{"compound": "IrGe2", "space_group": "Cmce", "method": "r²SCAN", "plasma frequency [eV]": 5.00, "√⟨v_F²⟩ [×10⁵ m/s]": 6.96, "interconnect figure of merit ρλ [×10⁻¹⁶ Ω m²]": 14.9, "lowest Drude plasma frequency [eV]": 3.18, "maximum Drude plasma frequency [eV]": 5.71, "product of resistivity and electron mean free path along the most favourable axis [×10⁻¹⁶ Ω m²]": 11.8}
{"compound": "Bi₂Sn₃In₄", "space_group": "C2/m", "system": "119Sn Mössbauer resonance", "method": "r²SCAN+rVV10", "average isomer shift relative to CaSnO₃ or SnO₂ [mm/s]": 2.59}
{"compound": "BeRb₄H₆", "space_group": "Cm", "method": "r²SCAN shifted to the HSE06 gap", "photon energy at which the direct absorption coefficient reaches 1 μm⁻¹ [eV]": 4.33, "calculated absorption onset energy minus bandgap [eV]": 0.13, "photon energy at which the direct absorption coefficient reaches 10 μm⁻¹ [eV]": 4.41, "direct optical absorption coefficient α at λ = 589 nm [per μm]": 0.00, "limiting efficiency of a 0.5-micrometre-thick solar cell based on the direct absorption spectrum [%]": 0.0}
{"compound": "Ra₂PuO₁₀P₂", "space_group": "C2/m", "method": "r²SCAN+U", "volume per atom [Å³ per atom]": 16.5}
{"compound": "ordered ScAs₀.₅P₀.₅", "space_group": "P6₃/mmc", "method": "r²SCAN", "bulk elastic modulus [GPa]": 97}
{"compound": "In₂CuIr", "space_group": "Amm2", "method": "r²SCAN", "minimum iridium–copper bond distance d_min [angstrom]": 2.63, "minimum copper–indium bond distance d_min [angstrom]": 2.75}
{"compound": "CsLuF4", "space_group": "Cmcm", "method": "r²SCAN with spin–orbit coupling", "r2SCAN Eg w/ SOC [eV]": 5.75}
{"compound": "HgPdRh2O6", "space_group": "Cmmm", "method": "r²SCAN", "number of 5d electrons per mercury atom in filled states": 9.9, "EF-referenced center of mass of the occupied Hg 5d partial DOS [eV]": -5.64, "number of 4d electrons per palladium atom in filled states": 8.4, "EF-referenced center of mass of the occupied Pd 4d partial DOS [eV]": -2.58, "number of 4d electrons per rhodium atom in filled states": 7.0, "EF-referenced center of mass of the occupied Rh 4d partial DOS [eV]": -3.04}